First-principles data

With GGA-PBEsol, we obtain for Cu2CoSnSe4 (space group Fmm2, No. 42) (-1.5% strain applied along the [001] axis) a longest Sn bond length in the first coordination shell of 2.637 Å and a strain averaged over the two transverse directions of 0.585 %.
With r²SCAN, we obtain for ordered PdSn0.5Ge0.5 (space group Pmn21, No. 31) a longest Sn bond length in the first coordination shell of 3.136 Å.
Calculations on Sn3Ge3Se3TeS2 (space group Amm2, No. 38) (at 0.5 GPa) with GGA-PBEsol yield a longest Sn bond length in the first coordination shell of 3.136 Å and a ΔV/V of -1.040 %.
Calculations on Sn2AsBr (space group Amm2, No. 38) (at 1 GPa) with rVV10 yield a longest Sn bond length in the first coordination shell of 3.146 Å and a ΔV/V of -3.131 %.
Calculations on Sn3GeO8 (space group Cmmm) (-2% uniaxial strain along [001]) with GGA-PBE yield a longest Sn bond length in the first coordination shell of 2.116 Å and a strain averaged over the two transverse directions of 0.742 %.
With GGA-PBEsol, we obtain for Hf4ZnSn (space group C2/m) (+3% biaxial strain in the (001) plane) a longest Sn bond length in the first coordination shell of 3.755 Å and an out-of-plane strain ε_⊥ for the (001) orientation of -2.569 %.
Calculations on orthorhombic SnF2 with rev-vdW-DF2 yield a longest Sn bond length in the first coordination shell of 2.375 Å.
With GGA-PBEsol, we obtain for ordered Sn0.2Ge0.8S0.2Se0.8 (space group C2/m, No. 12) (ε_biax = +1.5% in the (001) plane) a longest Sn bond length in the first coordination shell of 2.928 Å and an out-of-plane strain ε_⊥ for the (001) orientation of -0.912 %.